Within r2SCAN+rVV10, Y4GaTe2Se [#10] is found to have a wavelength of the reflectance dip of 400 nm and a reflectance at the dip of 27 %.
Within DFT (r2SCAN), Ca2Ir4GeAs3 [#115] is found to have a reflectivity for light of wavelength 450 nm of 40 %, a reflectivity for light of wavelength 550 nm of 51 %, a reflectivity for light of wavelength 633 nm of 52 % and a reflectivity for light of wavelength 650 nm of 52 %.
B2 HfRh was studied in DFT (r2SCAN), where its shear elastic modulus equals 20.2 GPa, its elastic modulus equals 58.5 GPa, its Poisson's coefficient ν equals 0.45, its calculated density equals 13.6 g/cc, its bulk modulus (K) equals 190 GPa and its universal anisotropy factor A_U equals 25.
C13H13BrN2O4 [#2] was studied in r2SCAN+rVV10, where its mean Bader atomic volume of carbon equals 9.2 Å3, its mean Bader atomic volume of hydrogen equals 5.4 Å3, its mean Bader atomic volume of oxygen equals 15.6 Å3, its mean Bader atomic volume of nitrogen equals 10.2 Å3 and its mean Bader atomic volume of bromine equals 35.3 Å3.